First-principles data

Calculations on the gas-phase reaction P(OtBu)3 → P(OtBu)2 + OtBu with CCSD(T)//PBE0-D3(BJ) (remark: not checked against measurements) yield a bond dissociation enthalpy at 298 K of 386.9 kJ/mol.

Calculations on the gas-phase reaction SiMe3(NMe2) → SiMe2(NMe2) + Me with CCSD(T)//PBE0-D3(BJ) yield a bond dissociation enthalpy at 298 K of 375.5 kJ/mol.